Calculated properties

formula, case, theory, remark, result
ferroelectric orthorhombic (Pca2_1) Hf₀.₅Zr₀.₅O₂(001) sandwiched between short-circuited Si-terminated CoSi₂(001) electrodes, "8 cation planes thick, ordered alloy, fluorite-type CoSi2 strained to fit the film, abrupt single-domain model, polarization counted from cubic fluorite, with 1/2 F added for each outermost cation at its top interface, polarized toward the top interface", TASK on r²SCAN+rVV10 geometries, the same calculation in HSE06 missed its lab check; the electrode is strained by up to 5.1%, n-type SBH (polarization away from the interface) 1.88 eV; Φn (P pointing toward the interface) 1.88 eV; EF − EV at the interface that the polarisation points away from 3.44 eV; hole injection barrier at the electrode to which the polarization points 3.44 eV
"short-circuited stack of SrO-terminated SrRuO₃(001) bottom electrode, tetragonal P4mm PbTiO₃ (001) film and Au(001) top electrode", "17 cation planes, TiO₂-terminated, cubic perovskite SrRuO₃ and fcc Au electrodes strained to the film, abrupt single-domain model, P down after spontaneous switching from P up", PBEsol with a finer k-mesh on r²SCAN+rVV10 geometries, "the same calculation in HSE06 missed its lab check; the top electrode is strained by up to 5.7%; sensitive to the k-mesh; carriers spilled into the film in r2SCAN+rVV10, so barriers and fields reflect a pinned band edge, not the interface", n-type SBH (polarization away from the interface) 0.90 eV; Φn (P pointing toward the interface) -0.22 eV; EF − EV at the interface that the polarisation points away from 0.72 eV; hole injection barrier at the electrode to which the polarization points 1.84 eV
a shorted capacitor of polar (Pca21) Hf0.5Zr0.5O2 (001) between W(110) electrodes, "8 cation planes thick, ordered alloy, bcc W strained to fit the film, abrupt single-domain model, polarization counted from cubic fluorite, with Nb in place of the metal of the electrode's first plane at its top interface, polarized away from the top interface", LDA on r²SCAN+rVV10 geometries, the same calculation in HSE06 missed its lab check, n-type SBH (polarization away from the interface) 0.90 eV; Φn (P pointing toward the interface) 1.68 eV; EF − EV at the interface that the polarisation points away from 3.11 eV; hole injection barrier at the electrode to which the polarization points 2.33 eV
a shorted capacitor of wurtzite AlN (0001) between HfN(110) electrodes, "8 cation planes thick, rock-salt HfN strained to fit the film, abrupt single-domain model", PBEsol on r²SCAN+rVV10 geometries, the same calculation in HSE06 missed its lab check, n-type SBH (polarization away from the interface) 2.37 eV; Φn (P pointing toward the interface) 1.37 eV; EF − EV at the interface that the polarisation points away from 1.82 eV; hole injection barrier at the electrode to which the polarization points 2.82 eV
(001)-oriented polar orthorhombic Hf₀.₅Zr₀.₅O₂ (space group Pca2_1) between short-circuited (110)-oriented molybdenum electrodes, "8 cation planes thick, ordered alloy, bcc Mo strained to fit the film, single domain, polarization counted from cubic fluorite, with In in place of all the outermost cations and 1/2 O removed for each outermost cation at its top interface, polarized toward the top interface", RPBE on r²SCAN+rVV10 geometries, the same calculation in HSE06 missed its lab check; an interface reacted, n-type SBH (polarization away from the interface) 1.52 eV; Φn (P pointing toward the interface) 2.10 eV; EF − EV at the interface that the polarisation points away from 2.64 eV; hole injection barrier at the electrode to which the polarization points 2.07 eV
wurtzite Al₀.₆₇Sc₀.₃₃N(0001) sandwiched between short-circuited Ru(0001) electrodes, "8 cation planes thick, ordered alloy with zigzag chains of the rarer cation, hcp Ru strained to fit the film, abrupt single-domain model, with 1/3 N added for each outermost cation at its top interface, polarized toward the top interface", HSE06 band edges on the r²SCAN+rVV10 line-up, this method missed its lab check, n-type SBH (polarization away from the interface) 1.74 eV; Φn (P pointing toward the interface) 2.23 eV; EF − EV at the interface that the polarisation points away from 2.50 eV; hole injection barrier at the electrode to which the polarization points 2.01 eV
"TaN/Al₀.₈₆Sc₀.₁₄N/TaN stack in short circuit ((0001)-oriented wurtzite film, N-terminated (111) electrodes)", "monodomain ordered-alloy ferroelectric (zigzag minority-cation chains) 8 cation layers thick, B1 TaN constrained to its in-plane lattice, abrupt interfaces", LDA on r²SCAN+rVV10 geometries, the same calculation in HSE06 missed its lab check; an electrode reconstructed, n-type SBH (polarization away from the interface) 2.06 eV; Φn (P pointing toward the interface) 1.99 eV; EF − EV at the interface that the polarisation points away from 1.24 eV; hole injection barrier at the electrode to which the polarization points 1.32 eV
a shorted capacitor of wurtzite AlN (0001) between Ti-ended TiN(111) electrodes, "8 cation planes thick, rock-salt TiN strained to fit the film, abrupt single-domain model, with 2/3 N added for each outermost cation at its top interface, polarized away from the top interface", TASK on r²SCAN+rVV10 geometries, the same calculation in HSE06 missed its lab check; an electrode reconstructed, n-type SBH (polarization away from the interface) 3.93 eV; Φn (P pointing toward the interface) 3.33 eV; EF − EV at the interface that the polarisation points away from 2.06 eV; hole injection barrier at the electrode to which the polarization points 2.66 eV
"TiN/o-Hf₀.₅Zr₀.₅O₂/TiN stack in short circuit ((001)-oriented Pca2_1 film, N-terminated (111) electrodes)", "single-domain ordered-alloy slab with 8 cation planes, rock-salt-structured TiN strained to match it, abrupt contacts, P = 0 for cubic fluorite", PBEsol with a finer k-mesh on r²SCAN+rVV10 geometries, the same calculation in HSE06 missed its lab check; an electrode reconstructed, n-type SBH (polarization away from the interface) 2.42 eV; Φn (P pointing toward the interface) 3.87 eV; EF − EV at the interface that the polarisation points away from 1.66 eV; hole injection barrier at the electrode to which the polarization points 0.21 eV
Rh(001)/P4mm-KNbO₃(001)/Rh(001) junction in short circuit, "16 cation layers, NbO₂-terminated bottom and KO-terminated top, fcc Rh strained to match the film, abrupt interfaces, single domain, polarization up after spontaneous reversal from down", r²SCAN+rVV10, "the same calculation in HSE06 missed its lab check; a band edge is near the Fermi level in r2SCAN+rVV10, so carriers may spill into the film", n-type SBH (polarization away from the interface) 0.21 eV; Φn (P pointing toward the interface) 0.12 eV; EF − EV at the interface that the polarisation points away from 1.77 eV; hole injection barrier at the electrode to which the polarization points 1.86 eV
a shorted capacitor of wurtzite Al0.67Sc0.33N (0001) between Mo(110) electrodes, "8 cation planes thick, ordered alloy with zigzag chains of the rarer cation, bcc Mo strained to fit the film, abrupt single-domain model, with 1/3 N removed for each outermost cation at its top interface, polarized toward the top interface", TASK on r²SCAN+rVV10 geometries, the same calculation in HSE06 missed its lab check, n-type SBH (polarization away from the interface) 1.41 eV; Φn (P pointing toward the interface) 1.33 eV; EF − EV at the interface that the polarisation points away from 2.54 eV; hole injection barrier at the electrode to which the polarization points 2.62 eV
Pt(001)/P4mm-BaTiO₃(001)/Pt(001) junction in short circuit, "film of 17 cation planes ending in TiO₂, fcc Pt taking the film's in-plane lattice, abrupt single-domain model, one complete Hf layer replacing the outermost cations at the top interface, top interface at the head of P", LDA on r²SCAN+rVV10 geometries, the same calculation in HSE06 missed its lab check; a band edge may be pinned at the Fermi level, n-type SBH (polarization away from the interface) 0.22 eV; Φn (P pointing toward the interface) 0.36 eV; EF − EV at the interface that the polarisation points away from 1.56 eV; hole injection barrier at the electrode to which the polarization points 1.42 eV
short-circuited metal-ferroelectric-metal capacitor with (001)-oriented Pca21 Hf₀.₅Zr₀.₅O₂ and ZrN(110) electrodes, "single-domain ordered-alloy slab with 8 cation planes, rock-salt-structured ZrN strained to match it, abrupt contacts, P = 0 for cubic fluorite", PBEsol on r²SCAN+rVV10 geometries, the same calculation in HSE06 missed its lab check; the electrode is strained by up to 6.4%; an electrode reconstructed, n-type SBH (polarization away from the interface) 0.94 eV; Φn (P pointing toward the interface) 0.70 eV; EF − EV at the interface that the polarisation points away from 3.10 eV; hole injection barrier at the electrode to which the polarization points 3.34 eV
"w-Ga₀.₆₇Sc₀.₃₃N(0001) capacitor (Au(111) electrodes, shorted, V = 0)", "tFE = 8 cation layers, ordered alloy (minority-cation zigzag chains), Au (fcc) strained to the FE, abrupt interfaces, single domain", LDA on r²SCAN+rVV10 geometries, the same calculation in HSE06 missed its lab check, n-type SBH (polarization away from the interface) 2.07 eV; Φn (P pointing toward the interface) 1.57 eV; EF − EV at the interface that the polarisation points away from 0.99 eV; hole injection barrier at the electrode to which the polarization points 1.49 eV
(111)-oriented polar orthorhombic Hf₀.₅Zr₀.₅O₂ (space group Pca2_1) between short-circuited (0001)-oriented ruthenium electrodes, "6 cation planes thick, ordered alloy, hcp Ru strained to fit the film, abrupt single-domain model, polarization counted from cubic fluorite, with Zr in place of all the outermost cations at its top interface, polarized toward the top interface", LDA on r²SCAN+rVV10 geometries, the same calculation in HSE06 missed its lab check, n-type SBH (polarization away from the interface) 1.51 eV; Φn (P pointing toward the interface) 1.76 eV; EF − EV at the interface that the polarisation points away from 2.46 eV; hole injection barrier at the electrode to which the polarization points 2.21 eV
a shorted capacitor of tetragonal (P4mm) PbZr0.5Ti0.5O3 (001) between TiC(001) electrodes, "17 cation planes thick, ending in (Zr,Ti)O2, ordered alloy, rock-salt TiC strained to fit the film, abrupt single-domain model", r²SCAN+rVV10, "the same calculation in HSE06 missed its lab check; the electrode is strained by up to 7.7%; carriers spilled into the film in r2SCAN+rVV10, so barriers and fields reflect a pinned band edge, not the interface", n-type SBH (polarization away from the interface) 1.07 eV; Φn (P pointing toward the interface) -0.20 eV; EF − EV at the interface that the polarisation points away from 1.75 eV; hole injection barrier at the electrode to which the polarization points 3.02 eV
a shorted capacitor of polar (Pca21) HfO2 (001) between Mo(110) electrodes, "8 cation planes thick, bcc Mo strained to fit the film, abrupt single-domain model, polarization counted from cubic fluorite, with 1/2 O removed and 1/2 N added for each outermost cation at its top interface, polarized away from the top interface", PBEsol with a finer k-mesh on r²SCAN+rVV10 geometries, the same calculation in HSE06 missed its lab check, n-type SBH (polarization away from the interface) 1.81 eV; Φn (P pointing toward the interface) 2.09 eV; EF − EV at the interface that the polarisation points away from 2.58 eV; hole injection barrier at the electrode to which the polarization points 2.30 eV
"w-AlN(0001) capacitor (Nb(111) electrodes, shorted, V = 0)", "8 cation layers thick, bcc Nb strained to match the film, abrupt interfaces, single domain", PBEsol with a finer k-mesh on r²SCAN+rVV10 geometries, the same calculation in HSE06 missed its lab check; an electrode reconstructed, n-type SBH (polarization away from the interface) 2.02 eV; Φn (P pointing toward the interface) 2.21 eV; EF − EV at the interface that the polarisation points away from 2.20 eV; hole injection barrier at the electrode to which the polarization points 2.01 eV
Al(001)/P4mm-PbTiO₃(001)/Al(001) junction in short circuit, "N = 16 cation planes, terminations TiO₂ (bottom) and PbO (top), Al electrodes, fcc, in-plane lattice set by the film, sharp interfaces, single domain, P away from the top interface", TASK on r²SCAN+rVV10 geometries, "the same calculation in HSE06 missed its lab check; an electrode reconstructed; sensitive to the k-mesh; carriers spilled into the film in r2SCAN+rVV10, so barriers and fields reflect a pinned band edge, not the interface", n-type SBH (polarization away from the interface) 0.35 eV; Φn (P pointing toward the interface) -0.53 eV; EF − EV at the interface that the polarisation points away from 2.12 eV; hole injection barrier at the electrode to which the polarization points 2.99 eV
a shorted capacitor of polar (Pca21) Hf0.5Zr0.5O2 (001) between B-ended ZrB2(0001) electrodes, "8 cation planes thick, ordered alloy, AlB2-type ZrB2 strained to fit the film, abrupt single-domain model, polarization counted from cubic fluorite", PBEsol with a finer k-mesh on r²SCAN+rVV10 geometries, the same calculation in HSE06 missed its lab check, Φn (P pointing toward the interface) 2.35 eV; hole injection barrier at the electrode to which the polarization points 1.74 eV
shorted capacitor of wurtzite Al0.67Sc0.33N (0001) on Pt(111) and under Ti(0001), "8 cation planes thick, ordered alloy with zigzag chains of the rarer cation, fcc Pt and hcp Ti strained to fit the film, single domain, polarized away from the top interface", LDA on r²SCAN+rVV10 geometries, the same calculation in HSE06 missed its lab check; an electrode reconstructed; an interface reacted, n-type SBH (polarization away from the interface) 0.83 eV; Φn (P pointing toward the interface) 1.90 eV; EF − EV at the interface that the polarisation points away from 2.13 eV; hole injection barrier at the electrode to which the polarization points 1.06 eV
(111)-oriented polar orthorhombic ZrO₂ (space group Pca2_1) between short-circuited (0001)-oriented ruthenium electrodes, "6 cation planes thick, hcp Ru strained to fit the film, abrupt single-domain model, polarization counted from cubic fluorite, with 1 O removed for each outermost cation at its top interface, polarized away from the top interface", PBEsol on r²SCAN+rVV10 geometries, the same calculation in HSE06 missed its lab check, n-type SBH (polarization away from the interface) 1.19 eV; Φn (P pointing toward the interface) 1.53 eV; EF − EV at the interface that the polarisation points away from 2.61 eV; hole injection barrier at the electrode to which the polarization points 2.26 eV
Pt(001)/P4mm-PbTiO₃(001)/Pt(001) junction in short circuit, "17 cation planes thick, ending in TiO2, fcc Pt strained to fit the film, abrupt single-domain model, with Al in place of all the outermost cations at its top interface, polarized toward the top interface, reached by spontaneous reversal from the opposite polarity", PBEsol with a finer k-mesh on r²SCAN+rVV10 geometries, "the same calculation in HSE06 missed its lab check; carriers spilled into the film in r2SCAN+rVV10, so barriers and fields reflect a pinned band edge, not the interface", n-type SBH (polarization away from the interface) 0.56 eV; Φn (P pointing toward the interface) -0.06 eV; EF − EV at the interface that the polarisation points away from 1.09 eV; hole injection barrier at the electrode to which the polarization points 1.70 eV
a shorted capacitor of polar (Pca21) Hf0.5Zr0.5O2 (111) between Pt(111) electrodes, "6 cation planes thick, ordered alloy, fcc Pt strained to fit the film, abrupt single-domain model, polarization counted from cubic fluorite, with Nb in place of all the outermost cations and 1/2 O added for each outermost cation at its top interface, polarized toward the top interface", LDA on r²SCAN+rVV10 geometries, "the same calculation in HSE06 missed its lab check; an electrode reconstructed; rough, as the potential in the film isn't linear; the film became distorted at an interface", n-type SBH (polarization away from the interface) 2.12 eV; Φn (P pointing toward the interface) 1.65 eV; EF − EV at the interface that the polarisation points away from 1.89 eV; hole injection barrier at the electrode to which the polarization points 2.37 eV
slab of Pca2_1 Hf₀.₅Zr₀.₅O₂(111) in contact on both sides with the (111) surface of short-circuited rhodium electrodes, "6 cation planes thick, ordered alloy, fcc Rh strained to fit the film, abrupt single-domain model, polarization counted from cubic fluorite, with 1 O added for each outermost cation at its top interface, polarized away from the top interface", RPBE on r²SCAN+rVV10 geometries, the same calculation in HSE06 missed its lab check, n-type SBH (polarization away from the interface) 2.50 eV; Φn (P pointing toward the interface) 1.95 eV; EF − EV at the interface that the polarisation points away from 1.56 eV; hole injection barrier at the electrode to which the polarization points 2.12 eV
V(001)/P4mm-KNbO₃(001)/V(001) junction in short circuit, "16 cation planes thick, ending in NbO2 below and KO above, bcc V strained to fit the film, abrupt single-domain model, polarized away from the top interface", r²SCAN+rVV10, "the same calculation in HSE06 missed its lab check; the electrode is strained by up to 5.8%; sensitive to the k-mesh; carriers spilled into the film in r2SCAN+rVV10, so barriers and fields reflect a pinned band edge, not the interface", n-type SBH (polarization away from the interface) -0.38 eV; Φn (P pointing toward the interface) -0.23 eV; EF − EV at the interface that the polarisation points away from 2.37 eV; hole injection barrier at the electrode to which the polarization points 2.21 eV
"TiB₂/o-HfO₂/TiB₂ stack in short circuit ((001)-oriented Pca2_1 film, Ti-terminated (0001) electrodes)", "MFM stack with abrupt interfaces, single-domain FE of 8 cation layers, AlB₂-type TiB₂ strained to the FE lattice, P counted from nonpolar cubic fluorite", RPBE on r²SCAN+rVV10 geometries, the same calculation in HSE06 missed its lab check, n-type SBH (polarization away from the interface) 1.02 eV; Φn (P pointing toward the interface) 0.64 eV; EF − EV at the interface that the polarisation points away from 3.51 eV; hole injection barrier at the electrode to which the polarization points 3.89 eV
a shorted capacitor of wurtzite Al0.67Sc0.33N (0001) on Mo(110) and under Al(111), "8 cation planes thick, ordered alloy with zigzag chains of the rarer cation, bcc Mo and fcc Al strained to fit the film, abrupt single-domain model, polarized away from the top interface", r²SCAN+rVV10, the same calculation in HSE06 missed its lab check; an electrode reconstructed, n-type SBH (polarization away from the interface) 1.01 eV; Φn (P pointing toward the interface) 1.46 eV; EF − EV at the interface that the polarisation points away from 2.40 eV; hole injection barrier at the electrode to which the polarization points 1.95 eV
a shorted capacitor of monoclinic (P21/c) HfO2 (001) between Ru(0001) electrodes, "8 cation planes thick, clamped to the polar phase's lattice, twofold axis a along the polar phase's long axis, hcp Ru strained to fit the film, abrupt single-domain model", PBEsol on r²SCAN+rVV10 geometries, the same calculation in HSE06 missed its lab check; the electrode is strained by up to 6.4%, electron barrier height averaged over both interfaces 1.19 eV; ΦBp (mean of top and bottom interfaces) 2.85 eV
Cr(001)/P4mm-PbZr₀.₅Ti₀.₅O₃(001)/Cr(001) junction in short circuit, "17 cation planes thick, ending in (Zr,Ti)O2, ordered alloy, bcc Cr strained to fit the film, abrupt single-domain model", LDA on r²SCAN+rVV10 geometries, "the same calculation in HSE06 missed its lab check; carriers spilled into the film in r2SCAN+rVV10, so barriers and fields reflect a pinned band edge, not the interface", n-type SBH (polarization away from the interface) 0.44 eV; Φn (P pointing toward the interface) -0.11 eV; EF − EV at the interface that the polarisation points away from 1.91 eV; hole injection barrier at the electrode to which the polarization points 2.46 eV
short-circuited Ir(110)/HfO₂(001)/Ir(110) capacitor with a monoclinic (P21/c) film, "8 cation planes thick, polar-phase lattice imposed, twofold axis a aligned with the polar phase's long axis, fcc iridium strained to the film, atomically sharp single-domain model", r²SCAN+rVV10, the same calculation in HSE06 missed its lab check, electron barrier height averaged over both interfaces 2.15 eV; ΦBp (mean of top and bottom interfaces) 2.50 eV
"ZrN/Ga₀.₆₇Sc₀.₃₃N/ZrN stack in short circuit ((0001)-oriented wurtzite film, Zr-terminated (111) electrodes)", "thickness: 8 cation planes, alloy ordering: zigzag chains of the minority cation, electrodes: B1 ZrN strained to the film, domain state: single", LDA on r²SCAN+rVV10 geometries, "the same calculation in HSE06 missed its lab check; an interface reacted; carriers spilled into the film in r2SCAN+rVV10, so barriers and fields reflect a pinned band edge, not the interface", n-type SBH (polarization away from the interface) -0.02 eV; Φn (P pointing toward the interface) 1.17 eV; EF − EV at the interface that the polarisation points away from 3.09 eV; hole injection barrier at the electrode to which the polarization points 1.89 eV